Calculated properties

According to HSE06+BSE, MgCN2 (R-3m) (-3% uniaxial strain along [11-20]) has a binding energy E_bind of the lowest momentum-direct exciton of 1.614 eV and a 589 nm refractive index with excitonic contributions included of 1.930.